Calculated properties

amorphous InGaZnO$_4$ quenched at 270 K/ps, Zn atom (bonded to 4 O; 3.16 Å from the defect) at interstitial H (charge -1; as a hydroxyl; nearest metals Zn at 2.4 Å, Zn at 2.5 Å, Ga at 2.5 Å, Zn at 2.9 Å and Zn at 3.1 Å)
functional: HSE06 on r²SCAN geometries
remark: such values missed their lab check; a learned potential made the glass; metals trap two of the electrons, and in HSE06 such forms are almost never as stable as charge +1
⁶⁷Zn quadrupole coupling constant (C_Q): 13.5 MHz

gas-phase dissociative ionization e⁻ + Htfac → CH3C(O)CHCCF3⁺ (as loosely held pieces) + OH + 2 e⁻, parent molecule: trifluoroacetylacetone (enol)
functional: B2GP-PLYP-D3(BJ)//ωB97X-D3(BJ)
remark: this method's mean absolute error is over its lab check's limit
thermochemical onset at 0 K: 12.54 eV

process LiF(g) + e⁻ → Li⁺(g) + F(g) + 2e⁻
functional: PBE0-D3(BJ)//ωB97X-D3(BJ)
remark: not checked against measurements
thermochemical onset at 0 K: 11.18 eV

tetragonal SnO, Sn vacancy, charge -2, atom: Sn with 4 O at 2.12 to 2.33 Å, 3.5 Å from the defect
functional: r²SCAN ΔSCF
remark: such values missed their lab check, which had only other elements
Sn 3d core-level shift (CLS) referenced to the ideal bulk crystal: -0.64 eV
initial-state Sn 3d binding-energy shift with respect to the pristine crystal: -0.63 eV
screening contribution to the Sn 3d binding-energy shift with respect to the pristine crystal: -0.01 eV